hexagonal intermetallic La3HfBi5 (No. 193) | r2SCAN+rVV10 | density: 10.04 g/cm³ | energy above competing phases: -50 meV/atom | cohesive energy: 4.56 eV/atom | states at Fermi level: 0.34 per eV per atom
rhombohedral lithium yttrium rhenium oxide Li2YReO6 (No. 146) | r2SCAN, of the electrons alone, at long wavelengths | refractive index: 2.190 | birefringence: 0.051